Calculated properties

Crystal  Space group  Theory  Volume per atom [Å³ per atom]
Li1 O2 Sb1  P2_1/m  SevenNet-l3i5 (machine-learned potential)  17